Compound	Space group	Case	Method	net spin magnetisation per cell [μ_B]	Largest local spin magnetic moment μ_spin [μ_B]
AlTaO4	C2/m	neutral Al-site vacancy, supercell of 36 atoms	r2SCAN	2.999	0.695
Mg4AsBr3Cl2	P31m	Te substituting for Br, 1 in 9	PBEsol+D3(BJ)	1	0.365